Computed values

[hybrid DFT (HSE06)] oxygen vacancy near the interface of silicon (111) with SiO2, d = 5.6 Å from interface 2 into a-SiO2, local coordination 2 × Si (remark: one site in one model; shallow levels aren't counted): equilibrium charge state for any Fermi level position in the Si gap = 0.00 e
[rev-vdW-DF2//r²SCAN+rVV10] bare TiN(100) slab, reaction SiMe2(tBu)(NMe2) → C8H20NSi* + H* (by C-H scission, on the surface's metal atoms; SiMe2(tBu)(NMe2) = (tert-butyl)(dimethylamino)dimethylsilane), in-plane cell area 1.16 nm² (remark: r2SCAN+rVV10 missed its lab check on barriers): activation barrier from the adsorbed state = 1.82 eV, energy of the transition state with respect to the separated reactants = 0.95 eV
[r²SCAN + T-matrix and Boltzmann transport] wurtzite BeO [P63mc], H on O's site, charge +1, no free-carrier scattering, 1e20 defects/cm³, averaged over directions (remark: this method missed its lab check on dopants that give free carriers; the defect's scattering is probably a little low): phononic thermal conductivity kph at 200 K = 292 W m⁻¹ K⁻¹, phononic thermal conductivity kph at 400 K = 147 W m⁻¹ K⁻¹, phononic thermal conductivity kph at 600 K = 101 W m⁻¹ K⁻¹
[r²SCAN+rVV10//rev-vdW-DF2] SiCl2OCH3 adsorbed on Si-terminated TaSi2(10-12) (remark: the same calculation in rev-vdW-DF2 missed its lab check): formation energy with respect to gaseous CH4, H2O, SiH4, HCl and H2 = -2.77 eV
[r²SCAN+rVV10] vitreous Si2N2O, one He atom, transition state at the bottleneck of one cell, in a ring of 7 Si, 6 N and 1 O atoms, centered 1.91 Å from the nearest atom of the unperturbed glass, shortest contact He–O 2.04 Å (remark: a learned potential made the glass): net Bader charge of the helium atom = -0.04 e, largest single-atom displacement of the glass network = 0.15 Å, strain energy stored in the glass = 0.11 eV
[harmonic transition-state theory on r²SCAN+rVV10//rev-vdW-DF2] splitting of chemisorbed CH3CHCH2 into adsorbed CH3CCH2 and a hydrogen adatom on Al-terminated θ-CuAl2(001) (remark: the same calculation in rev-vdW-DF2 missed its lab check on barriers): log10 of the rate constant of the forward reaction in s⁻¹ at 200 °C = -0.4, log10 of the rate constant of the forward reaction in s⁻¹ at 300 °C = 2.0, log10 of the rate constant of the forward reaction in s⁻¹ at 400 °C = 3.7, 300 °C reverse rate constant per site at unit coverages, log10(k/s⁻¹) = 3.6, log10 of the reactive sticking probability at 300 °C = -4.3
[DD-PBE0] Cl on O's site in amorphous In-Ga-Zn oxide (In:Ga:Zn = 4:1:1), at an O site originally bonded to In at 2.11 Å, In at 2.11 Å, In at 2.11 Å (remark: a learned potential made the glass; not checked against measurements; one site in one model; may include the glass's own relaxation): (-/+) CTL below the CBM = -0.42 eV
[r²SCAN ΔSCF on r²SCAN+rVV10 geometries] hydroxylated monoclinic HfO2(-111), with 2.3 terminal OH and 2.3 bridging OH per nm², Hf atom (in C2H7HfO3; bonded to 3 O, and to 2 O of the surface) of the adsorbed product of the step O-Hf(OMe)3* + H2O → O-Hf(OH)(OMe)2* + MeOH (earlier: Hf(OMe)4 monomer binds at O-H and loses OMe as MeOH), coverage 0.76 per nm² (remark: its lab check passed, but had no case like this; its calibration, in a metal, may not carry over; the product may have lower forms; less sure for a transition metal in a compound): Hf 4f7/2 XPS peak position on a binding-energy scale zeroed at the adsorbate-free surface's vacuum level and calibrated with one measured line = 21.48 eV
[r²SCAN+rVV10] stepped Si(001)-(2×1) with rebonded SB steps, H-terminated except at the reaction site, reaction Sb(CH3)3(g) → Sb(CH3)2* + CH3* (dissociative adsorption) at two neighbouring rebonded atoms at a step's foot (bare Si and bare Si), in-plane supercell area 4.73 nm²: d(Sb–Si) at the TS (bond formed) = 2.86 Å, d(C–Si) at the TS (bond formed) = 2.56 Å, TS bond length of the Sb–C bond that is cleaved = 2.52 Å, νi(TS), lower bound = 334 1/cm
[ωB97M-V//PBE0-D3(BJ)] gas-phase reaction Ta(N(CH3)2)5 → Ta(N(CH3)2)4 + N(CH3)2 (remark: not checked against measurements): reaction enthalpy at 298 K = 277.0 kJ mol⁻¹
[RPBE//r²SCAN+rVV10] clean InP(110) surface after uptake of 8.2 F atoms/nm², 1.47 nm² slab cell (remark: a rebuilt layer, which a real surface needn't reach; r2SCAN+rVV10 missed its lab check on level shifts): vacuum level shift relative to the unmodified surface, referenced to the electrostatic potential deep in the slab = 1.06 eV
[transition-state theory on HSE06-D3(BJ)//r²SCAN+rVV10 with a ωB97M-V cluster correction] otherwise H-covered 4H-SiC(0001), reaction SiH3* + H* → SiH2* + H2(g) (elimination from an adsorbed fragment; the group's H leaves with the other site's H, and its Si atom bonds to that site) at two neighbouring top atoms (Si-SiH3 and Si-H), 0.98 nm² cell (remark: not checked against measurements): decadic logarithm of the unimolecular rate constant in s⁻¹ for barrier crossing at 1100 °C = 0.8, decadic logarithm of the unimolecular rate constant in s⁻¹ for barrier crossing at 1350 °C = 2.7, decadic logarithm of the unimolecular rate constant in s⁻¹ for barrier crossing at 1600 °C = 4.0
[hybrid DFT (HSE06)] vacancy of Mo in free-standing monolayer MoSSe (Janus 2H) (remark: a charge is only barely stable; such values missed their lab check): (2-/-) CTL above the VBM = 2.05 eV, (2-/-) CTL below the CBM = 0.05 eV, ε(-1/-2) vs. vacuum = -4.02 eV
[harmonic transition-state theory on RPBE//rev-vdW-DF2] Al(CH3)Cl2* fragmentation step giving AlCl2* + CH3* on an Mo(321) slab: log10 of the rate constant of the forward reaction in s⁻¹ at 200 °C = 9.4, log10 of the rate constant of the forward reaction in s⁻¹ at 300 °C = 10.0, log10 of the rate constant of the forward reaction in s⁻¹ at 400 °C = 10.5, 300 °C reverse rate constant per site at unit coverages, log10(k/s⁻¹) = 4.5, log10 of the reactive sticking probability at 300 °C = 0.0
[ωB97X-D3(BJ)] product complex (PC) for the silylation ZrF4(g) + Si2H6(g) → Zr(SiH3)F3(g) + SiH3F(g), multiplicity = 1: distance between the Zr and F atoms whose bond is broken in the reaction = 2.38 Å, Mayer bond order of the Zr–F bond broken in the reaction = 0.17, breaking Si–Si bond length = 3.80 Å, MBO of the breaking Si–Si bond = 0.00, r(Zr–Si) for the bond made in the reaction = 2.74 Å, Zr-Si Mayer bond order (bond formed by the reaction) = 0.90
[PBEsol ΔSCF on r²SCAN+rVV10 geometries] hydroxylated α-cristobalite SiO2(101) (single silanols, 4.9 OH/nm²), O atom (in C8H13HfO; bonded to C and Hf; accepting an H bond from O) of the adsorbed product of the step O-H* + Hf(MeCp)2Me(OMe) → O-Hf(MeCp)Me(OMe)* + MeCpH, at a coverage of 0.61/nm² (remark: not checked against measurements; the product may have lower forms): core-level O 1s binding-energy shift (relative to O bonded to C and Hf in gaseous Hf(MeCp)2Me(OMe)) = 0.74 eV